First-principles data

Q: What does DFT-r2SCAN give for He_i in W (wolfram) (space group Pm-3n) (another low site, He next to 4 W, 1.61 Å from the nearest ideal W site)?
A: The closest He-W contact is 1.84 Å.